Simulation summary

## hcp Ni(10-10) slab (space group P6_3/mmc), Ni-terminated, with Ni beneath
DFT-r2SCAN results
Δz of surface Ni (positive away from the slab center): -0.09 Å

## Sr2Pb2EuCu3O8(101) slab (space group P4/mmm), terminated by a half layer of Eu, with PbO beneath
DFT-r2SCAN results
Δz of surface Eu (positive away from the slab center): -0.15 Å

## YAgSb2 (space group P4/nmm), (102) surface, ending in AgSb over Y
DFT-r2SCAN results
Δz of surface Ag (positive away from the slab center): -0.34 Å
Δz of surface Sb (positive away from the slab center): 0.14 Å

## InGaBi2 (space group I-42d), (110) surface, ending in Bi over InGa
r²SCAN+rVV10 results
Δz of surface Bi (positive away from the slab center): 0.33 Å